Task: estimate the PBEsol ΔSCF on r2SCAN+rVV10 geometries result for a surface Ta atom (bonded to H and 5 N; 0.6 Å below the adsorbate-free surface's top heavy atom) beside intact adsorbed SiH(NMe2)3 on clean (100) facet of the cubic polymorph of TaN (distorted structure) (coverage 0.65 per nm²) (remark: its lab check passed, but had no case like this; the thin slab distorts; the surface is metastable, as it has a lower form; the slab is probably too thin, so it may be 0.4 eV off).
Answer: Ta 4f7/2 binding energy shift relative to the substrate peak -0.22 eV